Simulation summary

According to DFT (r2SCAN), the (01-1) Ga$_{29}$Mn$_{6}$ surface (space group P-1) has a r2SCAN molecular adsorption energy of NH$_{3}$ of -0.90 eV. According to hybrid DFT (HSE06), Cr$_{8}$O$_{21}$ (space group P-1) has a theoretical band gap E$_{g}$ of 2.5 eV. At the DFT (r2SCAN) level, Co₂IPr₂ (space group P6₃/mmc, #194) shows a formation energy of -0.6 eV per atom. According to hybrid DFT (HSE06), O$_{6}$Sc$_{3}$V (space group R-3) has a theoretical direct band gap of 2.95 eV.